Crystal  Space group  Method  Result
Pd4AgGa  Cmmm  DFT (r2SCAN)  resistivity times mean free path along worst axis 15.3 ×10⁻¹⁶ Ω m²
CoNi3Zn  P21/m  DFT (r2SCAN)  resistivity times mean free path along worst axis 11.1 ×10⁻¹⁶ Ω m²; spin polarisation of current 75 %
ZrNb₃Ru₄  Pmmm  DFT (r2SCAN)  resistivity times mean free path along worst axis 11.7 ×10⁻¹⁶ Ω m²; spin polarisation of current 4 %
CrRuIr₂  Pmm2  DFT (r2SCAN)  resistivity times mean free path along worst axis 13.4 ×10⁻¹⁶ Ω m²
ordered Ba₀.₅Ca₀.₅CuP  P-3m1  DFT (r2SCAN)  resistivity times mean free path along worst axis 299 ×10⁻¹⁶ Ω m²
MnCuAu₄  C2/m  DFT (r2SCAN)  resistivity times mean free path along worst axis 15.1 ×10⁻¹⁶ Ω m²
Pt2BiTe  P-6m2  DFT (r2SCAN)  resistivity times mean free path along worst axis 12.1 ×10⁻¹⁶ Ω m²
MgPd₅S  P4/mmm  DFT (r2SCAN)  resistivity times mean free path along worst axis 22.8 ×10⁻¹⁶ Ω m²
SrPd12P6  R-3m  DFT (r2SCAN)  resistivity times mean free path along worst axis 31.0 ×10⁻¹⁶ Ω m²
Th₂IrAs₂  P6₃/mmc  DFT (r2SCAN)  resistivity times mean free path along worst axis 30.5 ×10⁻¹⁶ Ω m²
K3Au5Pb  Imma  DFT (r2SCAN)  resistivity times mean free path along worst axis 87.2 ×10⁻¹⁶ Ω m²
Zr₄TaIn₃  I4/mmm  DFT (r2SCAN)  resistivity times mean free path along worst axis 56.0 ×10⁻¹⁶ Ω m²
NiCr₁₅O₂₄  R3  r²SCAN+U  resistivity times mean free path along worst axis 268 ×10⁻¹⁶ Ω m²; spin polarisation of current 100 %
Sc₄Co₂In₅  P2/m  DFT (r2SCAN)  resistivity times mean free path along worst axis 35.0 ×10⁻¹⁶ Ω m²; spin polarisation of current 13 %
CaTiIr₂  P4/mmm  DFT (r2SCAN)  resistivity times mean free path along worst axis 15.5 ×10⁻¹⁶ Ω m²
Mg₂Co₂Ge  P4/mbm  DFT (r2SCAN)  resistivity times mean free path along worst axis 55.7 ×10⁻¹⁶ Ω m²
NiInSn3  C2/m  DFT (r2SCAN)  resistivity times mean free path along worst axis 23.7 ×10⁻¹⁶ Ω m²
YPd₅Sn₂  Immm  DFT (r2SCAN)  resistivity times mean free path along worst axis 29.4 ×10⁻¹⁶ Ω m²
Mg₂RhZn  Cmcm  DFT (r2SCAN)  resistivity times mean free path along worst axis 25.7 ×10⁻¹⁶ Ω m²
La2Ni2Pt5In  P4/mbm  DFT (r2SCAN)  resistivity times mean free path along worst axis 24.9 ×10⁻¹⁶ Ω m²
Ca₂AgZn₂  C2/c  DFT (r2SCAN)  resistivity times mean free path along worst axis 17.6 ×10⁻¹⁶ Ω m²
Mo3Rh4  Immm  DFT (r2SCAN)  resistivity times mean free path along worst axis 15.9 ×10⁻¹⁶ Ω m²
ordered Zr₀.₇₅Ti₀.₂₅Mn₂  P3m1  DFT (r2SCAN)  resistivity times mean free path along worst axis 41.1 ×10⁻¹⁶ Ω m²
In₈GaBi₂  C2/m  DFT (r2SCAN)  resistivity times mean free path along worst axis 20.7 ×10⁻¹⁶ Ω m²
Tl₃Ag₂PaSe₆  C2/m  r²SCAN+rVV10  resistivity times mean free path along worst axis 402 ×10⁻¹⁶ Ω m²
Zr5Co4Zn  P4/mmm  DFT (r2SCAN)  resistivity times mean free path along worst axis 104 ×10⁻¹⁶ Ω m²
Y₅InSn₂  I4/mcm  DFT (r2SCAN)  resistivity times mean free path along worst axis 57.2 ×10⁻¹⁶ Ω m²
YNi₃Ga₂  P-62m  DFT (r2SCAN)  resistivity times mean free path along worst axis 22.2 ×10⁻¹⁶ Ω m²
LiEu4Ti3O12  P-1  DFT (r2SCAN)  resistivity times mean free path along worst axis 137 ×10⁻¹⁶ Ω m²; spin polarisation of current 100 %
Ba3ZnFe2O9  P-3m1  r²SCAN+U  resistivity times mean free path along worst axis 36.0 ×10⁻¹⁶ Ω m²; spin polarisation of current 58 %
BaCuZn3  Cmcm  DFT (r2SCAN)  resistivity times mean free path along worst axis 15.2 ×10⁻¹⁶ Ω m²
AgIn₆Sn₃  P2₁/m  DFT (r2SCAN)  resistivity times mean free path along worst axis 19.0 ×10⁻¹⁶ Ω m²